DFT results

an isolated pair of neutral Ni and Re atoms, lowest electronic state found, spin-unrestricted
functional: scalar-relativistic PBE0
remark: unlike r2SCAN's
net unpaired electron count at an internuclear distance of 1.4 Å: 3

O-site vacancy in a low-density amorphous InGaZnO4 model (5.24 g/cm³), O-site average, local bonding environment 1 In/1 Ga/2 Zn
functional: r2SCAN
remark: a learned potential made the glass; not checked against measurements
energy relative to the average O site, charge +2: -0.12 eV

aqueous-phase deprotonation step [Nb(C4H4O6)(OH)3(H2O)] → [NbO(C4H4O6)(OH)2]⁻ + H2O + H⁺, ligand, in any protonation state: L-tartrate
functional: ωB97M-V/C-PCM//B3LYP-D4 with no outer waters and a literature proton hydration energy
remark: the same calculation in ωB97M-V/SMD missed its lab check
ionisation constant pKa at 25 °C: -1.3

chlorine incorporated in place of oxygen in an amorphous In-Zn-O network (In-to-Zn ratio of 2 to 1), averaged across sites, EF at the CBM, relative to half the Cl2 and half the O2 energies
functional: DD-PBE0
remark: a learned potential made the glass; not checked against measurements; some sites trap no further electrons
formation energy of the defect in the +1 charge state: 1.27 eV

rutile TiO2 codoped with 1 B_Ti and 1 F_O per 8 f.u., energetically most favorable arrangement found, stress-free (P1), referred to the ideal rutile cell with a ≤ b
functional: PBEsol on r²SCAN+rVV10 geometries
remark: not checked against measurements
mean Born effective charge Z*aa of O: -2.74 e
average Born effective charge of O along the b axis: -2.63 e
average Born effective charge of O along the c axis: -3.36 e
mean Born effective charge Z*aa of F: -1.79 e
average Born effective charge of F along the b axis: -1.94 e
average Born effective charge of F along the c axis: -1.50 e

β-Si3N4 (0001) slab with 6.0 surface NH2 and 6.0 surface NH per square nanometer, etch step (*N)SiF3 + PF5(g) → *N(PF4) + SiF4(g) (PF5 breaking the last Si-N back bond; once the site has reacted with 2 HF; the site also has a dative bond), lateral cell area of 1.50 nm²
functional: ωB97M-V//r²SCAN+rVV10
remark: not checked against measurements; other bonds change too; the by-product is still bonded; the reference surface relaxed to a lower form
final-state energy before desorption, relative to the separated reactants: 0.00 eV
ΔE_des of the gaseous product: -0.11 eV

Si(111), with one H on each top Si atom, etch step (*Si)SiHCl2 → *SiH + SiCl2(g) (SiCl2 leaving), 1.15 nm² cell
functional: HSE06-D3(BJ)//r²SCAN+rVV10
remark: r2SCAN+rVV10 missed its lab check on desorption
rxn energy (to sep. products): 2.15 eV
desorption energy E_des of the volatile product: 0.56 eV

the Si adatom on Si-terminated C49 HfSi2(021), ideal cut
functional: RPBE
remark: not checked against measurements; another, rearranged cut of this plane is lower; this ideal face wouldn't be stable in equilibrium
E_f,eff (300 °C, stoichiometric bulk reference): -0.39 eV

isolated neutral H–Cu atom pair, lowest electronic state found, interaction energy divided by the bare nuclear Coulomb repulsion
functional: scalar-relativistic r²SCAN
remark: not checked against measurements
screening function at r = 0.6 Å: 0.0431
screening function at r = 0.7 Å: 0.0267
screening function at r = 0.8 Å: 0.0152
screening function at r = 0.9 Å: 0.00685
screening function at r = 1 Å: 0.000780
screening function at r = 1.1 Å: -0.00357

methylated silica glass (SiCOH) with three Si atoms per methyl group (simulation cell Si30C10O55H30), reaction Si-CH3 + HCl → Si-Cl + CH4 of one molecule with one Si-CH3 bond, a single typical 1.83 Å bond between the attacked Si (bound to 3 O, 1 C) and the leaving C (bound to 3 H, 1 Si, angles to the bond 110°, 110°, 112°)
functional: r²SCAN+rVV10
remark: this method missed its lab check on reaction energies; the glass is a bond-switching model
ΔG_rxn (25 °C, gas-phase byproduct, each gas at 1 bar): -0.89 eV
ΔG_rxn (400 °C, gas-phase byproduct, each gas at 1 bar): -0.84 eV
ΔG_rxn (900 °C, gas-phase byproduct, each gas at 1 bar): -0.75 eV

protonolysis channel of the gas-phase TaF5 + HN(CH3)2 reaction leading to Ta(N(CH3)2)F4 + HF
functional: transition-state theory with Eckart tunneling on ωB97M-V//ωB97X-D3(BJ)
remark: this method missed its lab check on rates; the pair may be trapped as a complex
base-10 logarithm of the limiting high-pressure rate constant k∞ in cm³ molecule⁻¹ s⁻¹ at 100 °C: -19.6
base-10 logarithm of the limiting high-pressure rate constant k∞ in cm³ molecule⁻¹ s⁻¹ at 200 °C: -18.3
base-10 logarithm of the limiting high-pressure rate constant k∞ in cm³ molecule⁻¹ s⁻¹ at 300 °C: -17.4
base-10 logarithm of the limiting high-pressure rate constant k∞ in cm³ molecule⁻¹ s⁻¹ at 400 °C: -16.7

gaseous HfEt(NMe2), name: (dimethylamido)(ethyl)hafnium
functional: B2GP-PLYP-D3(BJ)//ωB97X-D3(BJ)
remark: not checked against measurements; the spin-orbit correction may lower a closed shell slightly too much; more diffuse functions might bind the anion more
EA_adiab: 0.12 eV

non-crystalline In–Ga–Zn oxide with [In]:[Ga]:[Zn] = 1:1:2, In atom (bonded to 6 O; 3.99 Å from the defect) at interstitial H (charge -1; as H on metal; nearest metals Ga at 1.6 Å, Zn at 1.9 Å, Zn at 2.3 Å, In at 3.0 Å and Zn at 3.2 Å)
functional: r2SCAN
remark: such values missed their lab check, which had only other elements; a learned potential made the glass; usually not the lowest form at this charge; includes a lasting rearrangement of the glass; the sign means little, as η is near 1
quadrupole coupling constant C_Q of ¹¹⁵In: 223 MHz
asymmetry parameter of the nuclear quadrupole interaction: 0.90

gaseous 1,1-dimethylhydrazine (Me2NNH2), C atom (bonded to 3 H and N; one of 2 alike), in the isolated-molecule limit
functional: r²SCAN+rVV10
shortest C–H bond length: 1.09 Å
longest C–H bond: 1.11 Å
C-N bond distance: 1.45 Å

an isolated pair of neutral B and Cr atoms, lowest electronic state found, classical scattering by the repulsive part of the potential, by centre-of-mass energy
functional: scalar-relativistic PBE0
remark: not checked against measurements
momentum transfer cross-section σmt at a collision energy of 100 eV: 1.78 Å²
momentum transfer cross-section σmt at a collision energy of 300 eV: 1.00 Å²
momentum transfer cross-section σmt at a collision energy of 1000 eV: 0.426 Å²
momentum transfer cross-section σmt at a collision energy of 3000 eV: 0.169 Å²

tetragonal stannous oxide, Sr_Sn center
functional: HSE06
remark: this method missed its lab check
only stable charge state: 0.00 e

Ti single atom on defective free-standing 1H-WS2 monolayer with a seven-atom vacancy (1 W + its 6 S neighbours), at the highest point of the minimum-energy path through the sheet
functional: r²SCAN+rVV10
vertical distance from the sheet midplane: 0.48 Å
Bader charge of Ti: 1.26 e
Hirshfeld spin population of Ti, N↑ − N↓: 0.50 Bohr magnetons
total spin moment of the cell: 0 Bohr magnetons
shortest Ti–W distance d_min: 2.91 Å
energy cost of deforming the sheet: 1.00 eV

the gas-phase dissociative ionization e⁻ + BMe(OEt) → B(OEt)⁺ + CH3 + 2 e⁻
functional: B2GP-PLYP-D3(BJ)//ωB97X-D3(BJ)
remark: not checked against measurements
thermochemical threshold at 0 K: 10.99 eV

gas-phase ion-pair formation e⁻ + PhOMe → Ph⁻ + OCH3⁺ (rearranged) + e⁻, parent molecule: anisole
functional: B2GP-PLYP-D3(BJ)//ωB97X-D3(BJ)
remark: not checked against measurements
thermochemical threshold at 0 K: 10.41 eV

elementary step SiH2N(C(CH3)(NCH3))(CH3)* → SiHN(C(CH3)(NCH3))(CH3)* + H* on the (111) surface of iridium
functional: harmonic transition-state theory on optB88-vdW//rev-vdW-DF2
remark: the same calculation in rev-vdW-DF2 missed its lab check on barriers; the saddle is mainly another motion than the bond's breaking
log10 k_fwd (s⁻¹) at 200 °C: 12.6
log10 k_fwd (s⁻¹) at 300 °C: 12.6
log10 k_fwd (s⁻¹) at 400 °C: 12.7
base-10 logarithm of the per-site reverse rate constant in s⁻¹ at 300 °C and unit coverages: 4.8

pristine TiN(100), reaction Mo(NMe2)4 → C8H23MoN4* + H* (by C-H scission, on the surface's metal atoms; Mo(NMe2)4 = tetrakis(dimethylamido)molybdenum) at a full inhibitor layer of aniline (bound by aniline → C6H6N* + ½ H2; 4.5 per nm²), 1.78 nm² surface unit cell, gas-phase pressure of 10 Pa
functional: transition-state theory on r²SCAN+rVV10
remark: not checked against measurements; from a constrained structure, not a true saddle; its electronic state is in doubt; the final products' energy is unknown; the inhibitors move aside, over an unknown barrier; with estimated vibrations
base-10 logarithm of the per-site net rate in s⁻¹ at 150 °C, assuming no competing reactions: -50.0
base-10 logarithm of the per-site net rate in s⁻¹ at 250 °C, assuming no competing reactions: -41.7
base-10 logarithm of the per-site net rate in s⁻¹ at 350 °C, assuming no competing reactions: -36.1

(001)-oriented anatase TiO2 after surface hydroxylation (4.7 × 10¹⁴ terminal OH groups/cm²), surface Ti atom (bonded to 5 O, and to O of the adsorbate; 1.5 Å below the adsorbate-free surface's top heavy atom) beside the adsorbed product of the step O-Ti(OiPr)3* + H2O → O-Ti(OH)(OiPr)2* + iPrOH (earlier: Ti(OiPr)4 binds at O-H and loses OiPr as iPrOH), surface coverage 0.78 nm⁻²
functional: HSE06 ΔSCF on r²SCAN+rVV10 geometries
remark: its lab check passed, but had no case like this; the real surface's full reconstruction is left out; its calibration, in a metal, may not carry over; the product may have lower forms; less sure for a transition metal in a compound
Ti 2p3/2 XPS peak position on a binding-energy scale zeroed at the adsorbate-free surface's vacuum level and calibrated with one measured line: 463.62 eV

aqueous species Fe(C3H4N2)2(H2O)4³⁺, octahedral, sextet, ligand bound by 2 ring N, protonated at ring N ×2; ligand, in any protonation state: pyrazole
functional: ωB97M-V/SMD//B3LYP-D4 with no outer waters
Fe partial atomic charge (IAO): 1.95 e
mean intrinsic atomic orbital charge per pyrazole ligand: 0.23 e
average intrinsic atomic orbital (IAO) charge per coordinated water molecule: 0.15 e
charge of the most positive hydrogen atom in the intrinsic atomic orbital basis: 0.457 e
net spin population (α − β) on Fe: 4.37

the gas-phase dissociative ionization e⁻ + TaH2Cl2 → TaH2Cl + Cl⁺ + 2 e⁻
functional: ωB97M-V//ωB97X-D3(BJ)
remark: not checked against measurements
thermochemical threshold at 0 K: 18.02 eV

the gas-phase dissociative electron attachment e⁻ + TiH2F2 → TiHF2⁻ + H
functional: r²SCAN-D4//ωB97X-D3(BJ)
remark: not checked against measurements
thermochemical threshold at 0 K: 1.48 eV

the aqueous equilibrium [Ba(H2O)9]²⁺ ⇌ [Ba(OH)(H2O)7]⁺ + H2O + H⁺
functional: r²SCAN-D4/SMD//B3LYP-D4 with 12 explicit outer waters
remark: the same calculation in ωB97M-V/SMD missed its lab check; the method's mean absolute error on like measurements is 2.6 log units
ionisation constant pKa at 25 °C: 11.6

molybdenite (molybdenum disulphide) (space group P6_3/mmc, No. 194), (Nb_Mo + N_S) complex, 2H polytype, at the measured lattice, charge 0, Cs symmetry, local vibrational mode: the highest of 4
functional: r2SCAN
kinetic energy distribution (KED) fraction for the N atom in the defect: 0.87
fraction of the mode's kinetic energy on a Mo atom 1.99 Å from the defect's N atom (larger fraction of 2 such atoms): 0.04
lower of the kinetic energy distribution (KED) fractions for the 2 molybdenum atoms 1.99 Å from the defect's nitrogen: 0.04
polar angle θ of the displacement relative to c (defect N): 13 °

clean W(110) surface, reaction [C4H7O]* + MoOCl4 → Cl* + [C4H7O]MoOCl3* at a full inhibitor layer of butanal (bound by butanal → C4H7O* + ½ H2; 4.0 per nm²), lateral cell area: 1.48 nm²
functional: rev-vdW-DF2//r²SCAN+rVV10
remark: not checked against measurements
energy change of reaction from isolated reactants to adsorbed products: -1.36 eV

reaction SiOCl(OH)(g) + e⁻ → SiOCl⁺(g) + OH(g) + 2e⁻
functional: ωB97M-V//ωB97X-D3(BJ)
remark: not checked against measurements
thermochemical threshold at 0 K: 14.52 eV

non-crystalline In–Ga–Zn oxide with [In]:[Ga]:[Zn] = 2:1:3, In atom (with a share of the trapped electrons; neighbours O at 2.13, 2.14 and 2.25 Å; nearest metal In at 2.82 Å; 4.56 Å from the defect) at interstitial H (charge -1; as a hydroxyl; nearest metals Zn at 2.4 Å, Ga at 2.5 Å, In at 2.7 Å, In at 2.7 Å and In at 2.7 Å)
functional: LAK ΔSCF on r²SCAN geometries
remark: not checked against measurements; a learned potential made the glass; metals trap two of the electrons, and in HSE06 such forms are almost never as stable as charge +1; includes a lasting rearrangement of the glass; without the cell's charged background, about 0.2 eV higher per unit of positive charge
In 3d core-level shift (CLS) from the mean In binding energy in the pristine film: 0.16 eV

wurtzite AlN with Lu on 16.7% of the cation sites, (0001) film at -1% biaxial strain, one quasi-random Al40Lu8N48 cell, lowest unconstrained path found for polarization reversal in 48 formula units
functional: PBEsol
remark: not checked against measurements
activation barrier for ferroelectric switching: 74.3 meV per formula unit

single Bi atom on freestanding pristine graphene
functional: r²SCAN+rVV10
remark: this method missed its lab check
E_ads at the most favorable site, referenced to the isolated atom, positive for binding: 0.18 eV
ETS − E_free atom for penetration through the sheet: 13.78 eV
energy of the Bi atom at its global minimum site, bulk Bi as reference: 2.37 eV
formation energy of the pass-through transition state, referenced to bulk Bi: 16.32 eV